{"compound": "kesterite Cu2ZnGeS4", "space_group": "I-4", "system": "Sc substituting for Cu (site 1 of 2), 1 in 8", "method": "MS0", "remark": "doubtful: the moment doesn't fit the electron count, so bands are partly filled on this k-mesh", "total magnetic moment per cell [μB]": 0.518, "maximum site-projected spin moment [μB]": 0.243}
{"compound": "beta-GaS", "space_group": "P6_3/mmc", "system": "lead substituting for sulfur (Pb_S), site fraction 1/16", "method": "r²SCAN+D3(BJ)", "remark": "doubtful: the moment doesn't fit the electron count, so bands are partly filled on this k-mesh", "total magnetic moment per cell [μB]": 0.627, "maximum site-projected spin moment [μB]": 0.125}
{"compound": "monoclinic NiBiF5", "space_group": "C2/c", "system": "sulfur substituting for fluorine (S_F) (site 1 of 3), site fraction 1/20", "method": "r²SCAN+rVV10", "remark": "not the ground state", "total magnetic moment per cell [μB]": 9, "maximum site-projected spin moment [μB]": 1.800}
{"compound": "rhombohedral Na2LiScCl6", "space_group": "R3", "system": "neutral chlorine-site vacancy (V_Cl) (site 2 of 2), 40-atom supercell", "method": "GGA-PBEsol", "total magnetic moment per cell [μB]": 1, "maximum site-projected spin moment [μB]": 0.246}
{"compound": "hexagonal LiNbO2", "space_group": "P6_3/mmc", "system": "cobalt substituting for niobium (Co_Nb), dopant: Co, 12.5%", "method": "r²SCAN", "total magnetic moment per cell [μB]": 4, "maximum site-projected spin moment [μB]": 2.457}
{"compound": "trigonal PbBAsO5", "space_group": "P3_1", "system": "neutral boron interstitial (B_i), 24-atom supercell", "method": "r²SCAN", "total magnetic moment per cell [μB]": 1, "maximum site-projected spin moment [μB]": 0.282}
{"compound": "tetragonal ordered Si0.5Ge0.5", "space_group": "P-4m2", "system": "neutral germanium-site vacancy (V_Ge) (next to 2 Ge and 2 Si), 64-atom supercell", "method": "GGA-PBEsol", "remark": "doubtful", "total magnetic moment per cell [μB]": 0.200, "maximum site-projected spin moment [μB]": 0.018}
{"compound": "GaAlSe3", "system": "Sn substituting for Ga in a sheet, 1 in 6", "method": "WC", "total magnetic moment per cell [μB]": 1, "maximum site-projected spin moment [μB]": 0.244}
{"compound": "trigonal In2Al4N5As", "space_group": "P3m1", "system": "neutral indium-site vacancy (V_In) (site 1 of 2), 48-atom supercell", "method": "GGA-PBEsol", "remark": "doubtful: the moment doesn't fit the electron count, so bands are partly filled on this k-mesh", "total magnetic moment per cell [μB]": 0.817, "maximum site-projected spin moment [μB]": 0.285}
{"compound": "rock-salt GaN", "space_group": "Fm-3m", "system": "Co substituting for Ga, 25% Co", "method": "r²SCAN+SOC", "remark": "doubtful: the moment doesn't fit the electron count, so bands are partly filled on this k-mesh", "total magnetic moment per cell [μB]": 0.866, "maximum site-projected spin moment [μB]": 1.029, "maximum on-site orbital magnetic moment (absolute value) [μB]": 0.045}
{"compound": "tetragonal GaAl5As6", "space_group": "P-4m2", "system": "germanium substituting for gallium (Ge_Ga), site fraction 1/4", "method": "optB88-vdW", "remark": "doubtful", "total magnetic moment per cell [μB]": 0.001, "maximum site-projected spin moment [μB]": 0.000}
{"compound": "cubic FrPbF3", "space_group": "Pm-3m", "system": "indium substituting for lead (In_Pb), site fraction 1/7", "method": "GGA-PBEsol", "total magnetic moment per cell [μB]": 1, "maximum site-projected spin moment [μB]": 0.233}